First-principles data

compound, symmetry, system, method, remark, "ε(0/-1) − E_VBM,bulk at the core [eV]"
GaAs, F-43m, "Ni on Ga's site at the As core of the 30° Shockley partial, Burgers vector 1/6⟨112⟩, line along ⟨110⟩, glide plane (111), core structure: glide set, with its core atoms paired along the line, one defect per 16.0 Å of line", r2SCAN meta-GGA, "not checked against measurements; includes the potential of a charged line, which depends on the cell", 0.18